{"compound": "La8Ni2Ru", "space_group": "C2/m", "method": "DFT-r2SCAN", "unscreened plasma frequency [eV]": 1.79, "square root of the mean-square Fermi velocity [×10⁵ m/s]": 2.00, "bulk resistivity × electron mean free path [×10⁻¹⁶ Ω m²]": 34.0, "minimum unscreened plasma frequency [eV]": 1.69, "Drude plasma energy (maximum over directions) [eV]": 1.98, "ρ × λ (best axis) [×10⁻¹⁶ Ω m²]": 29.1}